Simulation summary

intermetallic MnCo (110) [Pm-3m, no. 221], MnCo-terminated, with MnCo beneath | r2SCAN | surface energy: 2.4 J/m2
YIrO5 [C2/c], (100) surface, ending in O over O and YIrO | r2SCAN | surface energy: 0.5 J/m2